Calculated properties

At the ωB97M-V//r2SCAN+rVV10 level, the etch step HF(g) → F (on 1 Ga) + H (on 1 O) (HF splitting its H-F bond, starting over Ga and O) on OH-covered amorphous InGaZnO4 (6.9 nm⁻²) (in-plane supercell area: 1.16 nm2) (remark: not checked against measurements; one patch of a glass that a learned potential made; the surface is metastable, as it has a lower form) shows an activation barrier (from the adsorbed state) of 0.34 eV, a transition-state energy (relative to the separated reactants) of -0.41 eV and a reverse barrier of 0.47 eV.
According to GGA-PBEsol, the band of the antisymmetric N-C stretch of CH3 bonded to N (mixed with the rock of CH3 bonded to N; skeletal bend at Si bonded to two C, N and O; one mode per cell) at the reacting site after the step O-H* + SiMe2(NMe2)2 → O-SiMe2(NMe2)* + HNMe2 on hydroxylated monoclinic HfO2(-111), with 2.3 terminal OH and 2.3 bridging OH per nm² (1.3 nm² cell) (remark: such values missed their lab check in r2SCAN+rVV10; the product may have lower forms) has a harmonic wavenumber of 1018 cm-1.
According to transition-state theory on r2SCAN+rVV10, the reaction [C2H3O2]* + Ru(EtCp)(NC4H4) → EtCp* + [C2H3O2]Ru(NC4H4) (Ru(EtCp)(NC4H4) = (ethylcyclopentadienyl)(pyrrolyl)ruthenium) at a full inhibitor layer of acetic acid (bound by AcOH + OH* → C2H3O2* + H2O; 3.4 per nm²), less one molecule per cell, on amorphous SiO2 with 4.1 OH per nm² (1.45 nm² cell, gas at 10 Pa) (remark: not checked against measurements; from a constrained structure, not a true saddle; one patch of a glass that a learned potential made; the slab has a lower form; with estimated vibrations) has a log10 of the prefactor of the reaction from the adsorbed state in s⁻¹ (250 °C) of 12.1 and a log10 of the rate constant of the reaction from the adsorbed state in s⁻¹ (250 °C) of -21.6.